Crystal & Case & Theory & Remark & Result \\
\hline
amorphous In-Zn oxide (In:Zn = 1:1) & random O atom, defect-free & LAK with a full core hole on r2SCAN geometries & such values missed their lab check; a learned potential made the glass & mean O K-edge absorption onset over 56 sites (cross-section threshold 0.25 Mb, 1 eV broadening, calibrated to the measured ZnO peak) 531.60 eV; O K-edge XANES onset energy (minimum across 56 sites, 0.25 Mb cross-section criterion, 1 eV broadening, energy scale aligned with the measured ZnO peak) 530.71 eV; onset energy E$_{onset}$ of the O K absorption edge at 0.25 Mb (largest of 56 site values, 1 eV broadening, calibrated against the measured ZnO peak) 532.29 eV; spread (1 s.d.) of the X-ray absorption onset at the oxygen K edge among 56 sites 0.39 eV; O K-edge absorption onset averaged over the 3 sites bonded to 2 In and 1 Zn (0.25 Mb threshold, 1 eV broadening, calibrated to the measured ZnO peak) 530.93 eV; O K-edge absorption onset averaged over the 20 sites bonded to 2 In and 2 Zn (0.25 Mb threshold, 1 eV broadening, calibrated to the measured ZnO peak) 531.74 eV \\
amorphous In-Zn oxide (In:Zn = 2:1) & O atom (neighbours Zn at 2.06 Å (which has 4 O), In at 2.12 Å (5 O), In at 2.17 Å (6 O), In at 2.37 Å (6 O)), defect-free, quenched sample 6, 1 eV broadening, energy scale calibrated to ZnO's measured peak & LAK with a full core hole on r2SCAN geometries & such values missed their lab check; a learned potential made the glass & O K-edge XANES onset energy at σ = 0.25 Mb 531.49 eV; normalized first moment of the O K-edge XAS spectrum over 528–548 eV 538.20 eV; O K-edge XAS peak position (1st of 4 peaks) 533.3 eV; O K-edge XAS peak position (peak 2 of 4) 536.9 eV; energy position of peak 3 of 4 in the O K-edge absorption spectrum 541.8 eV; photon energy of the 4th of 4 absorption maxima at the oxygen K edge 545.4 eV \\